Calculations on LaHfSbO6 [P-31c] with DFT-PBE yield a magnetic moment of 0.00 μB per atom.
With DFT-PBE, we obtain for YFe3Co2 [P6/mmm] a magnetic moment of 1.67 μB per atom.
Calculations on H5P3O10 [P1] with DFT-r2SCAN yield a magnetic moment of 0.00 μB per atom.
With DFT-r2SCAN, we obtain for Hf6Co8Be15 [Fm-3m] (remark: the magnetic order is undecided) a magnetic moment of 0.00 μB per atom.